Formula; Space group; System; Functional; Result
CuGaCl4; Cmmm, #65; -; DFT-PBEsol; "a 7.852 Å; c-axis lattice parameter 3.516 Å; crystal density 3.719 g/cm³; avg. NN distance r_NN 2.375 Å; shortest center-to-vertex distance in the Cu coordination polyhedron 2.352 Å; d_max from Cu to its first coordination shell 2.352 Å"
Ti2S3Se; -; atomically thin sheet, uniaxial strain ε_xx = -1%, x ∥ shortest lattice vector; DFT (LDA); "a 3.257 Å; lattice parameter b 5.718 Å; avg. NN distance r_NN 2.383 Å; thickness d from the bottommost to the topmost atom 3.132 Å; shortest center-to-vertex distance in the Ti coordination polyhedron 2.341 Å; d_max from Ti to its first coordination shell 2.575 Å"
MnRhSi; Pnma, #62; -; DFT-PBE; "a 5.977 Å; lattice parameter b 3.814 Å; c-axis lattice parameter 7.247 Å"
SnHfSiO6; P2, #3; -1% equibiaxial strain in (001); DFT-PBE; "a 5.578 Å; lattice parameter b 6.292 Å; c-axis lattice parameter 5.786 Å; crystal density 3.844 g/cm³; avg. NN distance r_NN 1.768 Å; shortest center-to-vertex distance in the Hf coordination polyhedron 1.937 Å"
Ag2CuSn; Pmm2, #25; at 10 GPa; DFT-PBE; "a 4.580 Å; lattice parameter b 5.801 Å; c-axis lattice parameter 4.925 Å; crystal density 10.10 g/cm³; avg. NN distance r_NN 2.800 Å; shortest center-to-vertex distance in the Ag coordination polyhedron 2.783 Å"
Na2Mg2CS; P4mm, #99; -; DFT-PBEsol; "a 4.081 Å; c-axis lattice parameter 6.470 Å; crystal density 2.137 g/cm³; avg. NN distance r_NN 2.444 Å"
Al2AsSb; P3m1, #156; uniaxial strain ε = +1.5% along [1-100]; DFT-PBE; "a 4.262 Å; c-axis lattice parameter 6.938 Å; crystal density 3.852 g/cm³; avg. NN distance r_NN 2.548 Å; shortest center-to-vertex distance in the Al coordination polyhedron 2.498 Å; d_max from Al to its first coordination shell 2.697 Å"
Nb4SSe7; P3m1, #156; -; PBE+D3(BJ); "a 3.407 Å; c-axis lattice parameter 24.42 Å; crystal density 6.469 g/cm³; avg. NN distance r_NN 2.571 Å"
HoNi4P2; P4_2/mnm, #136; -; DFT-PBE; "a 7.066 Å; c-axis lattice parameter 3.600 Å"
Zn4Te3S; P-43m, #215; -; DFT-PBEsol; "a 5.894 Å; crystal density 5.487 g/cm³; avg. NN distance r_NN 2.471 Å; shortest center-to-vertex distance in the Te coordination polyhedron 2.612 Å; d_max from Te to its first coordination shell 2.612 Å"
Sc2InAlN4; I-4m2, #119; -; DFT-PBEsol; "a 4.479 Å; c-axis lattice parameter 8.743 Å; crystal density 5.448 g/cm³; avg. NN distance r_NN 2.130 Å; shortest center-to-vertex distance in the In coordination polyhedron 2.240 Å; d_max from In to its first coordination shell 2.243 Å"
Dy3NiSi2; Pnma, #62; -; DFT-PBE; "a 11.27 Å; lattice parameter b 4.115 Å; c-axis lattice parameter 11.25 Å"
MoGeSi; P2_1/m, #11; -; DFT-PBE; "a 6.239 Å; lattice parameter b 3.410 Å; c-axis lattice parameter 8.545 Å; crystal density 7.186 g/cm³; avg. NN distance r_NN 2.552 Å; ∠(a, c) of the conventional cell 90.20 deg"
WSiC2; P-4m2; -; DFT-PBEsol; "a 3.138 Å; c-axis lattice parameter 4.757 Å; crystal density 8.367 g/cm³; avg. NN distance r_NN 1.940 Å"
Mg3CoF8; Cmmm, #65; +2% equibiaxial strain in (100); DFT-PBEsol; "a 6.493 Å; lattice parameter b 6.700 Å; c-axis lattice parameter 6.281 Å; crystal density 3.450 g/cm³; avg. NN distance r_NN 2.003 Å; shortest center-to-vertex distance in the F coordination polyhedron 1.977 Å"
CrNiSe2; P-3m1, #164; -; DFT-PBEsol; "a 3.596 Å; c-axis lattice parameter 5.552 Å; crystal density 7.174 g/cm³; avg. NN distance r_NN 2.488 Å; shortest center-to-vertex distance in the Cr coordination polyhedron 2.518 Å; d_max from Cr to its first coordination shell 2.776 Å"